amorphous In2O3, O atom (bonded to 4 In; 3.19 Å from the defect) at interstitial H (charge -1; as H on metal; nearest metals In at 1.9 Å, In at 2.0 Å, In at 2.8 Å, In at 2.8 Å and In at 3.1 Å) by HSE06 on r2SCAN geometries (remark: such values missed their lab check; a learned potential made the glass; usually not the lowest form at this charge; includes a lasting rearrangement of the glass; the sign means little, as η is near 1) → nuclear quadrupole coupling constant C_Q of ¹⁷O 2.56 MHz
reduced-density amorphous InGaZnO4 (ρ = 5.24 g cm⁻³), O atom (bonded to 1 In, 2 Ga and 1 Zn at 1.90 to 2.27 Å), quenched, defect-free, sample ID 6 by r2SCAN with semicore states (remark: such values missed their lab check; a learned potential made the glass) → nuclear quadrupole coupling constant C_Q of ¹⁷O -3.33 MHz
amorphous indium-zinc oxide (1:2 In:Zn), O atom (bonded to 3 In and 1 Zn; 2.80 Å from the defect) at an O vacancy holding one H (charge +1; as H on metal; the missing O was bonded to 4 In; nearest metals In at 1.9 Å, In at 2.2 Å, In at 2.5 Å, Zn at 2.9 Å and In at 2.9 Å) by r2SCAN meta-GGA (remark: such values missed their lab check; a learned potential made the glass) → nuclear quadrupole coupling constant C_Q of ¹⁷O -3.49 MHz, electric field gradient asymmetry parameter 0.32
amorphous indium-gallium oxide (3:1 In:Ga), O atom (neighbours Ga at 1.83 Å (which has 4 O), In at 2.10 Å (5 O), In at 2.13 Å (5 O); 3.0 Å from the defect) at an O vacancy holding one H (charge +1; as H on metal; the missing O was bonded to 3 In and 1 Ga; nearest metals Ga at 1.7 Å, In at 2.2 Å, In at 2.5 Å, Ga at 3.3 Å and In at 3.4 Å) by LAK on r2SCAN geometries (remark: such values missed their lab check; a learned potential made the glass) → nuclear quadrupole coupling constant C_Q of ¹⁷O 4.34 MHz, electric field gradient asymmetry parameter 0.33